First-principles data

Within r²SCAN+rVV10, a (121)-oriented surface of GdFeO3-type LaTiO3 is found to have a work function of 2.92 eV.